Computed values

Calculations on KCuO (I4/mmm) ((001) biaxial strain, ε = +3%) with SevenNet-l3i5 (machine-learned potential) yield a min. optical phonon freq. at Γ (imag. as negative) of 58.47 cm⁻¹.
Calculations on rock-salt PbSe (Fm-3m) (-3.6% uniaxial strain along [111], other dimensions held) with PET-OMAD-S (machine-learned potential) yield a min. optical phonon freq. at Γ (imag. as negative) of 63.55 cm⁻¹.
With HSE06, we obtain for EuGe2-type barium disilicide (uniaxial strain ε = -1.2% along [0001]) a min. optical phonon freq. at Γ (imag. as negative) of 143.6 cm⁻¹.
Calculations on MoPt2-type VPt2 (Immm) ((010) biaxial strain, ε = -1.5%) with PET-OMAD-S (machine-learned potential) yield a min. optical phonon freq. at Γ (imag. as negative) of 110.5 cm⁻¹.
Calculations on TaZr2Mo5 (I4/mmm) with PBEsol yield a min. optical phonon freq. at Γ (imag. as negative) of 112.7 cm⁻¹.
With r2SCAN+D3(BJ), we obtain for NaTaOCl4 (C2) ((100) biaxial strain, ε = -0.8%) a min. optical phonon freq. at Γ (imag. as negative) of 37.35 cm⁻¹.
Calculations on β-beryllium oxide (uniaxial strain ε = -1% along [110]) with HSE06 yield a min. optical phonon freq. at Γ (imag. as negative) of 190.8 cm⁻¹.
With LDA, we obtain for hexagonal yttrium disilicide (uniaxial strain ε = +3.6% along [1-100]) a min. optical phonon freq. at Γ (imag. as negative) of 139.0 cm⁻¹.
Calculations on BaZnBiF (P4/nmm) with r²SCAN yield a min. optical phonon freq. at Γ (imag. as negative) of 24.56 cm⁻¹.
With r²SCAN, we obtain for Sn4CdPbS2Te4 (Cm) a min. optical phonon freq. at Γ (imag. as negative) of 30.77 cm⁻¹.
Calculations on LuHBr2 (P63/mmc) with rVV10 yield a min. optical phonon freq. at Γ (imag. as negative) of 16.73 cm⁻¹.
With PET-OMAD-S (machine-learned potential), we obtain for NbWSi2C4 (P3m1) a min. optical phonon freq. at Γ (imag. as negative) of 80.12 cm⁻¹.
With HSE06, we obtain for CdZn3O4 (R3m) (-2.4% biaxial strain in the (11-20) plane, other dimensions held) a min. optical phonon freq. at Γ (imag. as negative) of 35.74 cm⁻¹.
With r²SCAN, we obtain for Ba2Zn2AsSbF2 (P4mm) (uniaxial strain ε = -1.5% along [100]) (remark: doubtful: the k-mesh, or the interpolation on it, may be too coarse) a min. optical phonon freq. at Γ (imag. as negative) of -53.94 cm⁻¹.
Calculations on Sr2GeSiN4 (I-4) (on the lattice of Ca2GeSiN4) with r2SCAN+D3(BJ) yield a min. optical phonon freq. at Γ (imag. as negative) of 156.1 cm⁻¹, an orientationally averaged electronic relative permittivity εr,∞ of 4.915, a mean long-wavelength refractive index of 2.217 and a ne − no of -0.092.
With r2SCAN+rVV10, we obtain for TiHf2S4Se2 (P-3m1) a min. optical phonon freq. at Γ (imag. as negative) of 19.59 cm⁻¹.
With r²SCAN, we obtain for HfLi3CuZn (R3m) a min. optical phonon freq. at Γ (imag. as negative) of 93.15 cm⁻¹.
Calculations on Cd5ZnSSe5 (R3) (-0.5% biaxial strain in the (0001) plane) with HSE12s yield a min. optical phonon freq. at Γ (imag. as negative) of 40.24 cm⁻¹.
With PET-MAD-S 1.6 (machine-learned potential), we obtain for BaSrSbF (P4/nmm) a min. optical phonon freq. at Γ (imag. as negative) of 33.03 cm⁻¹.
Calculations on CoNiCu (P4mm) with r²SCAN yield a min. optical phonon freq. at Γ (imag. as negative) of 98.96 cm⁻¹.
Calculations on Sr2GeO4 (P21/m) with r²SCAN yield a min. optical phonon freq. at Γ (imag. as negative) of -33.14 cm⁻¹, an orientationally averaged electronic relative permittivity εr,∞ of 3.076 and a mean long-wavelength refractive index of 1.754.
Calculations on ScInO (R-3m) with SevenNet-0 (machine-learned potential) (remark: doubtful: it relaxed to a cell whose proportions differ from the given one's by over 8%) yield a min. optical phonon freq. at Γ (imag. as negative) of 15.39 cm⁻¹.
With PBEsol, we obtain for LiCdPTe4 (I-4) (-0.8% uniaxial strain along [110]) a min. optical phonon freq. at Γ (imag. as negative) of 23.52 cm⁻¹.
With PET-OMat-S (machine-learned potential), we obtain for Nb3Pb (Cmcm) a min. optical phonon freq. at Γ (imag. as negative) of -79.43 cm⁻¹.